Calculated properties

Within Boltzmann equation in r2SCAN, with Ru's mass set to 190.2, RuCa₂H₆ (#225) (temperature: 300, mass of: Ru, mass: 190.2) is found to have a r2SCAN Boltzmann-transport lattice thermal conductivity κ_lat at room temperature, averaged over x, y and z, with the mass of one element artificially changed of 13.60 W/m-K, a phonon thermal conductivity κ_ph in the highest-κ direction at room temperature, from the Boltzmann equation with r2SCAN and a modified mass for one element of 13.60 W/m-K, a r2SCAN BTE phonon thermal conductivity κ_ph in the direction of poorest heat conduction at room temperature, with one element assigned a different mass of 13.60 W/m-K, a r2SCAN-BTE phonon thermal conductivity anisotropy factor (highest/lowest direction) at room temperature after changing the atomic mass of one element of 1.00, a r2SCAN BTE isotope-pure κ_ph at room temperature, averaged over directions, with one element assigned a different mass of 14.84 W/m-K and a mean fractional linewidth ⟨Γ/ω⟩ at room temperature from the phonon BTE (r2SCAN, one element assigned a different mass) of 1.64 %.